First-principles data

orthorhombic NiBe3Al2 in #63 by DFT (PBEsol) → αK_T (PBEsol, 300 K) 5.01 MPa/K
cubic Ba2CoNbO6 in #225 by DFT (PBEsol) → αK_T (PBEsol, 300 K) 4.74 MPa/K
monoclinic Al4CO4 in #9 by DFT (PBEsol) → αK_T (PBEsol, 300 K) 0.96 MPa/K
V2GaC in P63/mmc by DFT (PBEsol) → αK_T (PBEsol, 300 K) 4.01 MPa/K
rhombohedral Li2RhCdIn in #166 by DFT (PBEsol) → αK_T (PBEsol, 300 K) 3.54 MPa/K
cubic Cs2KRhF6 in #225 by DFT (PBEsol) → αK_T (PBEsol, 300 K) 3.26 MPa/K
monoclinic Ga2HfO4 in #10 by DFT (PBEsol) → αK_T (PBEsol, 300 K) 0.92 MPa/K